PBE disordered spins, mean field run on Rh₂Mn₄Ba₃As₆ [I4/mmm], transition: Néel finished: Néel temperature in the mean-field approximation from disordered local moments = 1602 K
r²SCAN disordered spins run on Sn₂Ga₂In₂Mn₆Mg [P6/mmm], transition: Néel finished: Néel temperature in the mean-field approximation from disordered local moments = 648 K